DFT results

When a neutral O vacancy (V_O) (site 4 of 8) in SiO2 in P1 (24-atom cell, O-rich) is calculated with PBE (remark: doubtful: it includes the strain energy of another functional's geometry), the defect formation energy is 5.37 eV. When a neutral C vacancy (Vac_C) (3-fold site) in thallium vanadium carbide TlVC2 in R3m (28-atom cell, from the pure elements) is calculated with MACE-MPA-0+D3(BJ) (machine-learned potential) (remark: doubtful: it relaxed to a cell whose proportions differ from the given one's by over 8%), the defect formation energy is 0.77 eV. We ran SevenNet-l3i5 (machine-learned potential) on a neutral O vacancy (V_O) (next to 6 Mg) in ordered Mg0.5Zn0.5O in R-3m (32-atom cell, from the pure elements) and found that its defect formation energy is 6.61 eV. When a neutral O vacancy (site 6 of 6) in Mg2Ga3AlO8 in Cm (28-atom cell, from the pure elements) is calculated with MACE-MPA-0+D3(BJ) (machine-learned potential), the defect formation energy is 5.42 eV. When neutral interstitial N (N_i) in yttrium scandium nitride YSc4N5 in R-3m (30-atom cell, from the pure elements) is calculated with PBEsol, the defect formation energy is 2.90 eV. We ran PBEsol on a neutral Mo vacancy (V_Mo) in titanium molybdenum carbide TiMoC in P3m1 (27-atom cell, from the pure elements) (remark: doubtful: it includes the strain energy of another functional's geometry) and found that its defect formation energy is 4.45 eV. When the neutral H interstitial (H_i) in Pt-Zn compound PtZn2 in Fm-3m (24-atom cell, from the pure elements) is calculated with PBE, the defect formation energy is 0.54 eV. When a neutral Pt vacancy in PtPdTe4 in P21/c (24-atom cell, from the pure elements) is calculated with r2SCAN (remark: doubtful: it includes the strain energy of another functional's geometry), the defect formation energy is 0.86 eV. When a neutral Be vacancy (V_Be) in magnesium beryllium arsenide MgBe2As2 in P-3m1 (45-atom cell, from the pure elements) is calculated with r2SCAN, the defect formation energy is 1.34 eV. When a neutral Te vacancy (V_Te) (next to 1 Ga and 3 Li) in lithium gallium telluride LiGaTe2 in R3m (28-atom cell, from the pure elements) is calculated with MACE-MPA-0 (machine-learned potential), the defect formation energy is 0.94 eV. We ran r2SCAN on neutral Ge on the Si site (Ge_Si) (next to 1 Mo, 5 Si and 4 W) in MoW2GeSi5 in Cm (27-atom cell, from the pure elements) and found that its defect formation energy is 0.73 eV. When a neutral Mn vacancy in MnP in Pnma (32-atom cell, P-rich) is calculated with PBEsol, the defect formation energy is 0.45 eV. When a neutral In vacancy (V_In) (site 3 of 4) in Sc3In4GaBAl3N12 in P3 (24-atom cell, from the pure elements) is calculated with r²SCAN+rVV10, the defect formation energy is 6.20 eV. When a neutral Ga-on-In antisite in InGaAs2 in P3m1 (36-atom cell, from the pure elements) is calculated with r2SCAN, the defect formation energy is -0.20 eV. We ran PBEsol on a neutral C vacancy (V_C) (site 2 of 3) in Ge2PbC3 in P3m1 (24-atom cell, from the pure elements) and found that its defect formation energy is -2.46 eV. When a neutral Se vacancy (site 2 of 3) in W2SSe3 in P3m1 (24-atom cell, from the pure elements) is calculated with PBE+D3(BJ), the defect formation energy is 3.14 eV. We ran PBE+D3(BJ) on a neutral Se vacancy (V_Se) (site 1 of 3) in ordered GaSe0.75S0.25 in P3m1 (32-atom cell, from the pure elements) and found that its defect formation energy is 2.78 eV. We ran MACE-MPA-0 (machine-learned potential) on a neutral Mg vacancy (V_Mg) (site 2 of 4) in ordered MgS0.25Se0.75 in R3m (32-atom cell, from the pure elements) and found that its defect formation energy is 4.20 eV. When the neutral H interstitial (H_i) in tungsten molybdenum silicide W2MoSi6 in C222 (36-atom cell, from the pure elements) is calculated with SevenNet-0 (machine-learned potential), the defect formation energy is 1.00 eV. When the neutral H interstitial (H_i) in indium nitride InN in I4/mmm (under -0.75% of biaxial strain in the (001) plane, 32-atom cell, In-rich) is calculated with PBE, the defect formation energy is 0.93 eV. When a neutral N vacancy (V_N) (site 3 of 3) in ordered Sc0.6Al0.4N in R-3m (40-atom cell, from the pure elements) is calculated with SevenNet-l3i5 (machine-learned potential), the defect formation energy is 3.60 eV. We ran PBE on a neutral Ga interstitial in Ga4PAs3 in R3m (32-atom cell, from the pure elements) (remark: doubtful) and found that its defect formation energy is 2.56 eV. We ran PET-OMAD-S (machine-learned potential) on a neutral Te vacancy in Zr2S3Te in P3m1 (24-atom cell, from the pure elements) (remark: doubtful: it includes the strain energy of another functional's geometry) and found that its defect formation energy is 2.17 eV. When neutral Ti on the Mg site (Ti_Mg) (site 2 of 2) in TiMg2GeO6 in R3 (40-atom cell, from the pure elements) is calculated with BLYP (remark: doubtful: it includes the strain energy of another functional's geometry), the defect formation energy is 1.15 eV.